According to r2SCAN shifted to the HSE06 gap with spin–orbit coupling, Br3 Rh1 Te6 in R-3c, no. 167 has an index of refraction at 589 nm for light polarized perpendicular to the c-axis of 4.36 and a refractive index n_c at 589 nm of 4.93.
At the r2SCAN shifted to the HSE06 gap level, α-magnesium diphosphate in P2_1/c, no. 14 shows a refractive index (589 nm, nearly ⊥ ab plane) of 1.60, a n(589 nm) at 6° from the a axis of 1.61 and a b-axis refractive index at 589 nm of 1.61. Measurements on it find a refractive index of 1.604 (monoclinic, at 589 nm).
According to r2SCAN+rVV10 shifted to the HSE06 gap, LiAg2VSe4 in I-42m has an index of refraction at 589 nm for light polarized perpendicular to the c-axis of 3.69 and a refractive index n_c at 589 nm of 4.31.
According to r2SCAN+rVV10 shifted to the HSE06 gap, CsPaOSe2 in P21/m has a n(589 nm) at 19° from the a axis of 2.11, a refractive index at 35° from [001] at a wavelength of 589 nm of 2.29 and a b-axis refractive index at 589 nm of 2.50.
At the r2SCAN shifted to the HSE06 gap level, Cu1 Fr4 O7 Si2 in P-1, no. 2 shows a refractive index at 589 nm for light polarized at 39° to b of 1.66, a n(589 nm) at 21° from the a axis of 1.68 and a refractive index at 19° from [001] at a wavelength of 589 nm of 1.74.
At the r2SCAN shifted to the HSE06 gap level, Ba1 La1 O6 Ru1 Zn1 in P1, no. 1 shows a refractive index at 8° from [001] at a wavelength of 589 nm of 2.51, a refractive index at 589 nm for light polarized at 20° to b of 2.53 and a n(589 nm) at 56° from the a axis of 2.56.
At the r2SCAN+rVV10 shifted to the HSE06 gap level, Br8 Cs3 Ge1 Tl3 in R-3m, no. 166 shows an index of refraction at 589 nm for light polarized perpendicular to the c-axis of 1.96 and a refractive index n_c at 589 nm of 1.95.
At the r2SCAN+U+rVV10 shifted to the HSE06 gap level, (NH4)2CrF6 in P-3m1 shows an index of refraction at 589 nm for light polarized perpendicular to the c-axis of 1.59 and a refractive index n_c at 589 nm of 1.58.
At the r2SCAN+U shifted to the HSE06 gap level, C2 Ce1 O6 Rb1 in C2/c, no. 15 shows a refractive index at 24° from [001] at a wavelength of 589 nm of 1.56, a b-axis refractive index at 589 nm of 1.65 and a n(589 nm) at 45° from the a axis of 1.66.
According to r2SCAN shifted to the HSE06 gap, calcium pyroselenite in C2/c, no. 15 has a refractive index (589 nm, nearly ⊥ ab plane) of 1.69, a b-axis refractive index at 589 nm of 1.90 and a n(589 nm) at 3° from the a axis of 1.95.
At the r2SCAN+rVV10 shifted to the HSE06 gap level, Be(NH3)4Cl2 in Pna21 shows a RI at 589 nm (along a) of 1.59, a b-axis refractive index at 589 nm of 1.59 and a refractive index n_c at 589 nm of 1.60.
At the r2SCAN+rVV10 shifted to the HSE06 gap level, C5H8Cl3MnNO in P2_1/c, no. 14 shows a b-axis refractive index at 589 nm of 1.63, a n(589 nm) at 12° from the a axis of 1.77 and a refractive index at 49° from [001] at a wavelength of 589 nm of 1.81.
According to r2SCAN+rVV10 shifted to the HSE06 gap, C2H6K3O8P in P-1, no. 2 has a refractive index at 589 nm for light polarized at 4° to b of 1.49, a refractive index at 39° from [001] at a wavelength of 589 nm of 1.52 and a n(589 nm) at 50° from the a axis of 1.56.
According to r2SCAN+rVV10 shifted to the HSE06 gap, C11H13Br2N3Ni in P-1 has a refractive index at 16° from [001] at a wavelength of 589 nm of 1.70, a n(589 nm) at 28° from the a axis of 1.81 and a refractive index at 589 nm for light polarized at 19° to b of 1.86.
At the r2SCAN shifted to the HSE06 gap level, F6 In1 Na1 Pd1 in P-31c, no. 163 shows an index of refraction at 589 nm for light polarized perpendicular to the c-axis of 1.54 and a refractive index n_c at 589 nm of 1.49.
According to r2SCAN shifted to the HSE06 gap, Eu2 Li1 O6 Ru1 in P2_1/c, no. 14 has a refractive index at 14° from [001] at a wavelength of 589 nm of 2.66, a b-axis refractive index at 589 nm of 2.68 and a n(589 nm) at 49° from the a axis of 3.19.